Hf (0001) on HfO2 (210) (polar orthorhombic hafnia type) by r2SCAN+rVV10 -> interface spacing 1.40 Å